Simulation summary

O$_2$ interstitial in amorphous In$_2$O$_3$, vs. gas-phase O$_2$, Fermi level set to the CB edge, site by a void, relaxed structure for q = 0: triplet O$_2$, zero metal coordination on each O | DD-PBE0 (remark: a learned potential made the glass; not checked against measurements, and a related check on crystals missed; without dispersion; one site in one model) | formation energy (charge 0): 0.88 eV | formation energy (charge -1): 0.26 eV | formation energy (charge -2): 0.26 eV